We ran WC on Mg₅In [Amm2, orthorhombic] and found that its density of states within about 0.2 eV of the Fermi energy is 0.433 states/eV per atom.